DFT results

crystal & space group & functional & formation energy from the elements [eV atom⁻¹] \\
\hline
rhombohedral MgLa$_{2}$FeSe$_{6}$ & R$\bar{3}$ & PBEsol & -1.2 \\